Computed values

gas-phase negative-ion formation process MoH + e⁻ → H⁻ + Mo by B2GP-PLYP-D3(BJ)//ωB97X-D3(BJ) (remark: not checked against measurements) -> thermochemical threshold energy at 0 K 1.81 eV
O_i in a supercell of amorphous Al$_{2}$O$_{3}$ between TaN(001) electrode slabs, d = 1.8 Å from the electrode's outermost plane, interface 2, 8.0×10¹³ cm^-2 by r2SCAN (remark: one site in one model) -> number of Bader electrons that the electrode gains from the defect -0.46, length of the O atom's shortest bond, to Al 1.7 Å, Bader charge of the O atom -1.61 e
gaseous IrF3(OH), name: trifluoro(hydroxo)iridium by ωB97M-V//ωB97X-D3(BJ) -> Ir 5d share of the extra electron's orbital in the relaxed anion 76 %, F 2p share of the extra electron's orbital in the relaxed anion 21 %, root-mean-square radius of the extra electron's orbital in the relaxed anion 1.3 Å
4H-SiC, F substituting for C, charge-state-specific ground-state geometry by r2SCAN (remark: not checked against measurements) -> lowest principal value of the elastic dipole (positive if it expands the crystal) (charge 0) -5.6 eV, middle principal value of the elastic dipole (positive if it expands the crystal) (charge 0) 12.5 eV, highest principal value of the elastic dipole (positive if it expands the crystal) (charge 0) 20.5 eV
interstitial Y in amorphous SiO$_{2}$, q = +1, E$_{F}$ = E$_{g}$/2 above the VBM, average of the lowest-energy sites of all cells by DD-PBE0 on r2SCAN geometries (remark: not checked against measurements; a learned potential made the glass) -> solution energy (against a free Y atom) -5.68 eV
single gas-phase pair of neutral V and Tc atoms, lowest-energy electronic solution found, head-on encounter, energy as E$_{CM}$ by scalar-relativistic Hartree-Fock (remark: not checked against measurements) -> distance of closest approach (at 10 eV) 1.502 Å, distance of closest approach (at 30 eV) 1.243 Å, distance of closest approach (at 100 eV) 1.003 Å, distance of closest approach (at 300 eV) 0.798 Å, distance of closest approach (at 1000 eV) 0.589 Å, distance of closest approach (at 3000 eV) 0.4065 Å
reaction Ru(Me-amd)2(CO)2* + O* → Ru(CH3NC(CH3)NCH2)(Me-amd)(CO)2* + OH* on Ru(10-15), Me-amd: N,N'-dimethylacetamidinate by harmonic transition-state theory on r2SCAN+rVV10//rev-vdW-DF2 (remark: the same calculation in rev-vdW-DF2 missed its lab check on barriers) -> log10 of the forward rate constant in s⁻¹ (200 °C, per site at unit coverages) -6.2, log10 of the forward rate constant in s⁻¹ (300 °C, per site at unit coverages) -2.8, log10 of the forward rate constant in s⁻¹ (400 °C, per site at unit coverages) -0.4, log10 of the backward rate constant in s⁻¹ (300 °C, per site at unit coverages) -3.6
titanium-doped ZrO$_{2}$ in the polar Pca2_1 phase, Ti on 6.25% of cation sites, (001)-oriented film at -2% epitaxial strain, biaxial, one Zr$_{30}$Ti$_{2}$O$_{64}$ special quasirandom structure, uniform switching in which polar layers become spacers and vice versa by r2SCAN+rVV10 (remark: not checked against measurements) -> switching barrier 46.7 meV per formula unit, energy of the reversed state relative to the start, with the dopants left in place 0.0 meV per formula unit, spontaneous polarization (half the charge switched along c) 61.3 μC/cm²